Computed values

Formula	Symmetry	System	Functional	Remark	Result
α-cristobalite SiO2(101) with 4.9 single silanols per nm²	-	band of the O-H stretch of weakly hydrogen-bonded OH bonded to Hf and Si (one mode per cell) at the reacting site after the step O-HfI3* + H2S → O-HfI2(SH)* + HI (earlier: HfI4 binds at O-H and loses I as HI), 1.6 nm² cell	PBEsol	the product may have lower forms	mean length of the stretching bonds 0.995 Å
(111)-oriented CaF2 surface	-	ligand transfer F* + SiHCl(CH3)2 → Cl* + SiHF(CH3)2, which hands Cl to a top Ca atom (originally bonded to 7 F), 1.52 nm² cell	r2SCAN+rVV10	not checked against measurements	adsorption energy before reaction (negative if bound) -0.42 eV; reaction energy (from the separated reactants to the separated products) -0.58 eV; reaction energy (from the separated reactants to the adsorbed products, before desorption) -1.04 eV; desorption energy of the gaseous product 0.46 eV
hydroxylated (0001) slab of wurtzite ZnO (bridging OH: 5.6 nm⁻²)	-	F atom (bonded to Zn of the surface; accepting 2 H bonds from O) of reacted NF3 (split into NO (with O from the slab, on O) and 3 × F (on Zn)), coverage 0.92 per nm²	PBEsol ΔSCF on r2SCAN+rVV10 geometries	its lab check passed, but had no case like this; the slab has an unscreened polarization field; the slab's own field lowers the top's lines by roughly 0.2 eV against the substrate's; other products may be lower	core-level F 1s binding energy (from the vacuum level of the adsorbate-free surface, calibrated to one measured line) 687.70 eV
initially clean Ge(100)-p(2×2) with buckled dimers after adsorption of 7.8 Cl atoms per nm²	-	removal of one surface atom as GeCl3(g), 1.28 nm² cell	RPBE//r2SCAN+rVV10	not checked against measurements; a rebuilt layer, which a real surface needn't reach; an upper bound	removal energy (at the easiest site found, with any ligands taken from the surface) 0.97 eV
reaction CH3NC* → CH3N* + C* on Sc/Si-terminated ScSi(010) (axes c < a < b)	-	-	rev-vdW-DF2	not checked against measurements	reaction energy (each species adsorbed separately) 0.56 eV
O_i in a-Ga-Zn-O (Ga:Zn = 1:1)	-	-	r2SCAN	a learned potential made the glass; not checked against measurements; it may sooner change its charge at most sites; a lower hop is often missed	standard deviation over sites of the lowest single-hop barrier (charge 0, the O-O bond passes to another pair of O) 0.17 eV
Mo(211) surface carrying 16.5 adsorbed nitrogen atoms per nm², with no termination before adsorption	-	reaction 1/2 N2(g) → N(surface), 0.97 nm² cell	r2SCAN+rVV10	this method missed its lab check; a rebuilt layer, which a real surface needn't reach; its electronic state is in doubt; r2SCAN+rVV10's magnetism here may be an artefact	mean reaction energy (from zero up to this coverage) -1.35 eV; mean reaction energy (from 12.4 per nm² up to this coverage) -0.62 eV
[GeF(H2O)2]+ in water	-	trigonal pyramidal, singlet	ωB97M-V/SMD//B3LYP-D4 with no outer waters	-	HOMO energy -10.818 eV; LUMO energy (may be a diffuse state) 0.732 eV; continuum solvation energy -349.7 kJ/mol; dipole moment (about the center of mass) 9.63 D
amorphous In-Ga-Zn oxide (In:Ga:Zn = 3:1:1)	-	In atom (with a share of the trapped electrons; neighbours O at 2.14, 2.27, 2.28, 2.37 and 2.38 Å; nearest metal Zn at 2.76 Å; 1.83 Å from the defect) at an O vacancy (charge 0; the missing O was bonded to 2 In and 2 Zn; nearest metals Zn at 1.6 Å, Zn at 1.8 Å, In at 1.8 Å, In at 2.5 Å and Zn at 3.7 Å)	HSE06 ΔSCF on r2SCAN geometries	not checked against measurements; a learned potential made the glass	core-level In 3d binding-energy shift (relative to its element's mean in the defect-free film) -0.20 eV
sinoite (disilicon dinitride oxide)	-	point defect Ni_{Si}, net spin 5 μB at charge +1 and 4 μB at charge 0	r2SCAN	the spin is unsure; one charge would lose its carrier to a band; such values missed their lab check	effective phonon energy (charge +1, along the +1/0 configuration coordinate) 41 meV; relaxation energy (charge 0, from the geometry of charge +1) 0.54 eV; Huang Rhys factor (charge 0, from the geometry of charge +1) 8.0; effective phonon energy (charge 0, along the +1/0 configuration coordinate) 48 meV; emission width at 0 K (electron capture at charge +1) 0.52 eV
monoclinic ZrO2	P21/c	C on O's site next to Si on Zr's site, charge -2, at a 4-fold site of O, C1 symmetry, local vibrational mode: the highest of 2, shared by the defect's Si and C	r2SCAN	its lab check passed, but had no case like this; the structure may be metastable in r2SCAN	harmonic wavenumber 869 cm-1; harmonic wavenumber (³⁰Si in place of ²⁸Si at the defect's Si) 862 cm-1; harmonic wavenumber (¹³C in place of ¹²C at the defect's C) 862 cm-1; harmonic wavenumber (¹⁸O in place of ¹⁶O at an O 1.66 Å from the defect's Si) 866 cm-1
substitutionally N-doped HfS2 (P-3m1, 1.04% of S sites, 3.1×10²⁰ cm⁻³)	-	bulk layered crystal, periodic array of neutral dopants, at the undoped r2SCAN+rVV10 lattice, no spin-orbit coupling	r2SCAN on r2SCAN+rVV10 geometries	the same calculation in HSE06 missed its lab check	calculated change in the band gap (undoped host with as many holes in jellium) 0.011 eV; optical effective mass (undoped host with as many holes in jellium) 0.820 m_e; unscreened plasma energy (undoped host with as many holes in jellium) 0.722 eV
gas-phase oxidative-addition pathway from RhH(CO)3 + PH3 to RhH2(PH2)(CO)3	-	-	transition-state theory with Eckart tunneling on PW6B95-D3(BJ)//ωB97X-D3(BJ)	the same calculation in ωB97M-V missed its lab check on rates; may be far slower at low pressure	log10 of the rate constant in cm³ molecule⁻¹ s⁻¹ (100 °C, high-pressure limit) -16.1; log10 of the rate constant in cm³ molecule⁻¹ s⁻¹ (200 °C, high-pressure limit) -15.6; log10 of the rate constant in cm³ molecule⁻¹ s⁻¹ (300 °C, high-pressure limit) -15.2; log10 of the rate constant in cm³ molecule⁻¹ s⁻¹ (400 °C, high-pressure limit) -14.9
cubic BN (F-43m) with Cd on 1.56% of the B sites (1.3×10²¹ cm⁻³)	-	periodic array of neutral dopants, at the undoped r2SCAN lattice, no spin-orbit coupling	r2SCAN	not checked against measurements	magnetic moment per dopant 1 μB; magnetic moment on Cd 0.14 μB; magnetic moment on Cd's neighbors 0.46 μB
monoclinic hafnium(IV) oxide	P21/c	nearest-neighbor Sn_{Hf}–Ta_{Hf} pair, in its lowest form at each charge	HSE06	its two charges lie on unlike sites or axes; not checked against measurements	transition level above valence band (+1/-1) 4.29 eV; pressure coefficient of the transition level's height above the valence band (+1/-1) 42 meV/GPa; pressure coefficient of the transition level's depth below the conduction band (+1/-1) -41 meV/GPa
lone Na ad-atom on Pt(100)	-	-	transition-state theory on r2SCAN+rVV10	this method missed its lab check on barriers	rate per path of hopping in the easiest direction (25 °C) 3e+09 s⁻¹; rate per path of hopping in the easiest direction (100 °C) 1.2e+10 s⁻¹; rate per path of hopping in the easiest direction (250 °C) 5.4e+10 s⁻¹